Q: What does DFT-r2SCAN give for Nb5MoRu2 (I4/mmm)?
A: The real part of the relative permittivity at 633 nm is -8.1 and the imaginary part of the relative permittivity at 633 nm is 43.

Task: estimate the DFT-r2SCAN result for Hf4ZnC2S (P-6m2).
Answer: real part of the relative permittivity at 633 nm -0.88 and imaginary part of the relative permittivity at 633 nm 15

Task: estimate the r2SCAN+U result for Ba4MnTa3O12 (Im-3m).
Answer: real part of the relative permittivity at 633 nm 3.6 and imaginary part of the relative permittivity at 633 nm 0.49

Q: What does DFT-r2SCAN give for Ni5Cu3Zn3 (P1)?
A: The real part of the relative permittivity at 633 nm is -7.2 and the imaginary part of the relative permittivity at 633 nm is 18.

Task: estimate the DFT-r2SCAN result for LuCuSn (P63mc).
Answer: real part of the relative permittivity at 633 nm 22 and imaginary part of the relative permittivity at 633 nm 35

Task: estimate the DFT-r2SCAN result for Hf3Au2In3 (P-62m).
Answer: real part of the relative permittivity at 633 nm -5.2 and imaginary part of the relative permittivity at 633 nm 20

Task: estimate the DFT-r2SCAN result for TiRh3 (P63/mmc).
Answer: real part of the relative permittivity at 633 nm 20 and imaginary part of the relative permittivity at 633 nm 40

Task: estimate the DFT-r2SCAN result for La3Pd3Pt (Imm2).
Answer: real part of the relative permittivity at 633 nm 5.3 and imaginary part of the relative permittivity at 633 nm 17

Task: estimate the DFT-r2SCAN result for Ni2IrPdAl4 (R-3m).
Answer: real part of the relative permittivity at 633 nm -5.3 and imaginary part of the relative permittivity at 633 nm 7.7

Task: estimate the DFT-r2SCAN result for CaNi2RhB (P4/mmm).
Answer: real part of the relative permittivity at 633 nm -10 and imaginary part of the relative permittivity at 633 nm 22

Q: What does DFT-r2SCAN give for YAuAl (P-6m2)?
A: The real part of the relative permittivity at 633 nm is -3.4 and the imaginary part of the relative permittivity at 633 nm is 16.

Q: What does DFT-r2SCAN give for YMgPt2 (P4/mmm)?
A: The real part of the relative permittivity at 633 nm is -12 and the imaginary part of the relative permittivity at 633 nm is 17.